formula, symmetry, experimental value, functional, remark, result
CdZnSe2, Pmn21, -, r2SCAN+rVV10, -, maximum phonon wavenumber 237 cm⁻¹; highest longitudinal-optic mode frequency at the Brillouin zone centre 237 cm⁻¹; ⟨ω_ph⟩ 138 cm⁻¹; Θ_D from the first moment of the phonon DOS 265 K; largest gap in the phonon spectrum 0 cm⁻¹; zero-point energy 25.7 meV per atom
Zn2Sn2AsP3, C2, -, r2SCAN meta-GGA, -, maximum phonon wavenumber 352 cm⁻¹; highest longitudinal-optic mode frequency at the Brillouin zone centre 352 cm⁻¹; ⟨ω_ph⟩ 204 cm⁻¹; Θ_D from the first moment of the phonon DOS 391 K; largest gap in the phonon spectrum 61 cm⁻¹; zero-point energy 37.9 meV per atom
La2Si2O7, P21/c, -, r2SCAN meta-GGA, -, maximum phonon wavenumber 1082 cm⁻¹; highest longitudinal-optic mode frequency at the Brillouin zone centre 1082 cm⁻¹; ⟨ω_ph⟩ 418 cm⁻¹; Θ_D from the first moment of the phonon DOS 801 K; largest gap in the phonon spectrum 175 cm⁻¹; zero-point energy 77.7 meV per atom
calcium-ferrite-type CaGa2O4, -, -, r2SCAN meta-GGA, -, maximum phonon wavenumber 679 cm⁻¹; ⟨ω_ph⟩ 360 cm⁻¹; Θ_D from the first moment of the phonon DOS 691 K; largest gap in the phonon spectrum 0 cm⁻¹; zero-point energy 67.0 meV per atom; gravimetric heat capacity at constant volume (298 K) 0.551 J g⁻¹ K⁻¹
In3PO4, P63, -, r2SCAN meta-GGA, -, maximum phonon wavenumber 1015 cm⁻¹; highest longitudinal-optic mode frequency at the Brillouin zone centre 1011 cm⁻¹; ⟨ω_ph⟩ 328 cm⁻¹; Θ_D from the first moment of the phonon DOS 629 K; largest gap in the phonon spectrum 335 cm⁻¹; zero-point energy 61.0 meV per atom
Al2Ge2O7, C2/c, -, r2SCAN meta-GGA, -, maximum phonon wavenumber 1037 cm⁻¹; highest longitudinal-optic mode frequency at the Brillouin zone centre 1037 cm⁻¹; ⟨ω_ph⟩ 463 cm⁻¹; Θ_D from the first moment of the phonon DOS 888 K; largest gap in the phonon spectrum 61 cm⁻¹; zero-point energy 86.1 meV per atom
Ca9O2F14, P-3, -, r2SCAN meta-GGA, -, maximum phonon wavenumber 569 cm⁻¹; highest longitudinal-optic mode frequency at the Brillouin zone centre 569 cm⁻¹; ⟨ω_ph⟩ 261 cm⁻¹; Θ_D from the first moment of the phonon DOS 500 K; largest gap in the phonon spectrum 48 cm⁻¹; zero-point energy 48.5 meV per atom
BaAg2SnF8, P2/m, -, r2SCAN meta-GGA, -, maximum phonon wavenumber 581 cm⁻¹; highest longitudinal-optic mode frequency at the Brillouin zone centre 580 cm⁻¹; ⟨ω_ph⟩ 217 cm⁻¹; Θ_D from the first moment of the phonon DOS 417 K; largest gap in the phonon spectrum 104 cm⁻¹; zero-point energy 40.4 meV per atom
Y2BeO4, Pnma, -, r2SCAN meta-GGA, -, maximum phonon wavenumber 1091 cm⁻¹; highest longitudinal-optic mode frequency at the Brillouin zone centre 1091 cm⁻¹; ⟨ω_ph⟩ 402 cm⁻¹; Θ_D from the first moment of the phonon DOS 772 K; largest gap in the phonon spectrum 154 cm⁻¹; zero-point energy 74.8 meV per atom
scheelite-type ZrSiO4, -, "ZrSiO4 (zircon, metamict): Debye temperature 607.5 K (single crystal, 298 K, from elastic constants, metamict (radiation-damaged), another sample, Hill average, ultrasonic pulse)", r2SCAN meta-GGA, -, maximum phonon wavenumber 1022 cm⁻¹; highest longitudinal-optic mode frequency at the Brillouin zone centre 1022 cm⁻¹; ⟨ω_ph⟩ 479 cm⁻¹; Θ_D from the first moment of the phonon DOS 919 K; largest gap in the phonon spectrum 108 cm⁻¹; zero-point energy 89.1 meV per atom
K3Co2F7, C2, -, r2SCAN+U, -, maximum phonon wavenumber 530 cm⁻¹; highest longitudinal-optic mode frequency at the Brillouin zone centre 512 cm⁻¹; ⟨ω_ph⟩ 214 cm⁻¹; Θ_D from the first moment of the phonon DOS 410 K; largest gap in the phonon spectrum 0 cm⁻¹; zero-point energy 39.8 meV per atom
C4H8CuN2O6, P21/c, -, r2SCAN+rVV10, -, maximum phonon wavenumber 3471 cm⁻¹; highest longitudinal-optic mode frequency at the Brillouin zone centre 3471 cm⁻¹; ⟨ω_ph⟩ 1018 cm⁻¹; Θ_D from the first moment of the phonon DOS 1953 K; largest gap in the phonon spectrum 1236 cm⁻¹; zero-point energy 189.3 meV per atom
IrTaO4, I41md, -, r2SCAN meta-GGA, -, maximum phonon wavenumber 845 cm⁻¹; ⟨ω_ph⟩ 390 cm⁻¹; Θ_D from the first moment of the phonon DOS 748 K; largest gap in the phonon spectrum 65 cm⁻¹; zero-point energy 72.5 meV per atom; gravimetric heat capacity at constant volume (298 K) 0.250 J g⁻¹ K⁻¹
Bi2SeS2, Immm, -, r2SCAN+rVV10, has imaginary modes, maximum phonon wavenumber 284 cm⁻¹; highest longitudinal-optic mode frequency at the Brillouin zone centre 263 cm⁻¹
La2YInO6, P21/c, -, r2SCAN meta-GGA, -, maximum phonon wavenumber 612 cm⁻¹; ⟨ω_ph⟩ 279 cm⁻¹; Θ_D from the first moment of the phonon DOS 536 K; largest gap in the phonon spectrum 39 cm⁻¹; zero-point energy 52.0 meV per atom; gravimetric heat capacity at constant volume (298 K) 0.362 J g⁻¹ K⁻¹
LaSbTe, P4/nmm, -, r2SCAN+rVV10, "has imaginary modes; may be too low, without LO-TO splitting", maximum phonon wavenumber 149 cm⁻¹
La3Os2O10, C2/m, -, r2SCAN meta-GGA, -, maximum phonon wavenumber 759 cm⁻¹; ⟨ω_ph⟩ 335 cm⁻¹; Θ_D from the first moment of the phonon DOS 642 K; largest gap in the phonon spectrum 0 cm⁻¹; zero-point energy 62.3 meV per atom; gravimetric heat capacity at constant volume (298 K) 0.306 J g⁻¹ K⁻¹
hexagonal LiCdBO3, -, -, r2SCAN meta-GGA, -, maximum phonon wavenumber 1359 cm⁻¹; highest longitudinal-optic mode frequency at the Brillouin zone centre 1359 cm⁻¹; ⟨ω_ph⟩ 480 cm⁻¹; Θ_D from the first moment of the phonon DOS 921 K; largest gap in the phonon spectrum 265 cm⁻¹; zero-point energy 89.3 meV per atom
ScIn(AsO4)2, I-4m2, -, r2SCAN meta-GGA, -, maximum phonon wavenumber 954 cm⁻¹; highest longitudinal-optic mode frequency at the Brillouin zone centre 938 cm⁻¹; ⟨ω_ph⟩ 402 cm⁻¹; Θ_D from the first moment of the phonon DOS 771 K; largest gap in the phonon spectrum 244 cm⁻¹; zero-point energy 74.8 meV per atom
Ni2Ga3, P-3m1, -, r2SCAN meta-GGA, -, maximum phonon wavenumber 286 cm⁻¹; ⟨ω_ph⟩ 177 cm⁻¹; Θ_D from the first moment of the phonon DOS 339 K; largest gap in the phonon spectrum 0 cm⁻¹; zero-point energy 32.8 meV per atom; gravimetric heat capacity at constant volume (298 K) 0.357 J g⁻¹ K⁻¹
Zn2Sn2As3N, C2, -, r2SCAN meta-GGA, "may be too low, without LO-TO splitting", maximum phonon wavenumber 530 cm⁻¹
CuGa2Cl8, P21/c, -, r2SCAN+rVV10, -, maximum phonon wavenumber 444 cm⁻¹; highest longitudinal-optic mode frequency at the Brillouin zone centre 444 cm⁻¹; ⟨ω_ph⟩ 179 cm⁻¹; Θ_D from the first moment of the phonon DOS 343 K; largest gap in the phonon spectrum 68 cm⁻¹; zero-point energy 33.3 meV per atom
Tb2Ti2O5S2, I4/mmm, -, r2SCAN meta-GGA, -, maximum phonon wavenumber 1027 cm⁻¹; highest longitudinal-optic mode frequency at the Brillouin zone centre 1027 cm⁻¹; ⟨ω_ph⟩ 312 cm⁻¹; Θ_D from the first moment of the phonon DOS 598 K; largest gap in the phonon spectrum 54 cm⁻¹; zero-point energy 58.0 meV per atom
Sr3Al2O6, I4/mmm, -, r2SCAN meta-GGA, -, maximum phonon wavenumber 767 cm⁻¹; highest longitudinal-optic mode frequency at the Brillouin zone centre 767 cm⁻¹; ⟨ω_ph⟩ 345 cm⁻¹; Θ_D from the first moment of the phonon DOS 662 K; largest gap in the phonon spectrum 0 cm⁻¹; zero-point energy 64.2 meV per atom